Calculations on the La_Zr defect in ZrHfO4 (Pc) (polar orthorhombic phase, Hf and Zr in alternate (001) planes, charge +2, spin 3/2, about C1 symmetry, nucleus: O with 2 Zr at 2.16 to 2.20 Å, 1 Hf at 2.25 Å and 1 O at 2.30 Å, with the most spin) with HSE06 (remark: a lower, rearranged state exists; the ground state is unsure; the defect's images may have set the spin's place) yield a ¹⁷O A-tensor eigenvalue of smallest magnitude of 11.7 MHz, a ¹⁷O A-tensor eigenvalue of intermediate magnitude of 13.9 MHz, a ¹⁷O A-tensor eigenvalue of largest magnitude of -82.8 MHz and a core spin-polarisation contribution to A_iso(¹⁷O) of 28.1 MHz. Calculations on the (101)[010] symmetric tilt grain boundary in θ-CuAl2 doped with interstitial boron (solute coverage 1.08 atoms/nm²) with RPBE (remark: not checked against measurements; a lower structure of the clean boundary exists) yield an E_seg (best site, relative to the matching site in bulk CuAl2, negative if bound) of -0.30 eV. Calculations on the reaction Mo(CO)6 → Mo(CO)5* + CO* at a full inhibitor layer of benzenethiol (bound by PhSH → C6H5* + S* + ½ H2; 2.0 per nm²) on clean (110) facet of W (A = 1.48 nm², P = 10 Pa) with transition-state theory on r2SCAN+rVV10 (remark: not checked against measurements; with estimated vibrations) yield a log₁₀ of the net reaction rate per surface site (s⁻¹) at 150 °C, side reactions ignored of -9.6, a log₁₀ of the net reaction rate per surface site (s⁻¹) at 250 °C, side reactions ignored of -8.3 and a log₁₀ of the net reaction rate per surface site (s⁻¹) at 350 °C, side reactions ignored of -7.3. With r2SCAN+rVV10 on rescaled r2SCAN geometries, we obtain for fluorine trapped by the aluminum vacancy in AlRh (Pm-3m) (F coordination: 8 Rh + 6 Al, vacancy E_f included, F ref.: HF with H2 evolved, Al ref.: pure element) (remark: not checked against measurements) a solution energy E_sol excluding zero-point energy of 4.18 eV and an impurity solution energy after r2SCAN zero-point correction of 4.09 eV. Calculations on the Sn_Ga defect in ZnGaInO4 (P2/m) (Ga and Zn ordered in rows, charge +1, atom: O with 1 Ga at 1.91 Å, 1 Sn at 1.99 Å and 2 Zn at 2.01 to 2.39 Å, 2.0 Å from the defect) with r2SCAN ΔSCF (remark: such values missed their lab check) yield an O 1s BE shift referenced to the same crystallographic site in the pristine host of 0.74 eV, an O 1s BE shift referenced to the mean over O sites in the pristine host of 1.01 eV, an O 1s BE shift due to initial-state effects, relative to the same lattice site in the pristine bulk of 0.80 eV and a final-state term of the O 1s CLS (referenced to the equivalent site in the defect-free bulk) of -0.06 eV. Calculations on the reaction P=O + NH3 → P(NH2)-OH of one molecule with one P=O bond in borophosphosilicate glass with three B and two P to 14 Si (modelled as Si28B6P4O75) (at one 1.45 Å bond picked for a low transition state, with the attacked P bonded to O at 1.45, O at 1.56, O at 1.57 and O at 1.58 Å, and the double bond's O to P at 1.45 Å, the 2nd of 2 such, in the product) with r2SCAN+rVV10 (remark: the glass is a bond-switching model) yield a net charge on the attacked P by Bader partitioning of 3.73 e, a partial charge on the double bond's oxygen from Bader analysis of -1.37 e, a Bader charge q of the N from the incoming molecule of -1.53 e and a net Bader charge on the transferring H of 0.63 e. With r2SCAN, we obtain for interfacial Ge in the Cu(111)/N-TiN(111) coincidence interface (N-terminated TiN) (Γ = 1/0.66 atoms/nm², 4:3 interface supercell, twisted by 30°, TiN lattice strained -2.4% and -2.4%) (remark: not checked against measurements; an idealized interface, with no sites tried inside the TiN) a free-surface segregation energy of a substitutional solute in bulk copper, segregated to the TiN fracture surface (negative if bound) of -1.71 eV. With ωB97M-V/SMD//B3LYP-D4 with 12 explicit outer waters, we obtain for the dissociation of [Ge(C3H2O4)(OH)3(H2O)]⁻ into [Ge(C3H2O4)(OH)4]²⁻ and H⁺ in water (ligand, in any protonation state: malonate) (remark: this method missed its lab check; the method's mean absolute error on like measurements is 1.6 log units; a species often fell apart among outer waters) a pKa value at 25 °C of 5.7 and a ΔrG° at 25 °C of 32.7 kJ mol⁻¹.